Calculated properties

We ran B3LYP-D4/C-PCM with 12 explicit outer waters on [Fe(NH3)6]2+ in water (octahedron, 2S+1 = 5) and found that its average Fe–NH3 bond length is 2.241 Å, its number of hydrogen bonds accepted from the solute by outer-shell water molecules is 4 and its number of H-bonds accepted from outer-shell waters is 0.00.

We ran B3LYP-D4/C-PCM with 12 explicit outer waters on [Fe(NH3)4(H2O)2]2+ in water (octahedron, 2S+1 = 5) (remark: a species may have a lower form) and found that its average Fe–NH3 bond length is 2.207 Å, its mean Fe–O(aqua) distance is 2.253 Å, its number of hydrogen bonds accepted from the solute by outer-shell water molecules is 7 and its number of H-bonds accepted from outer-shell waters is 1.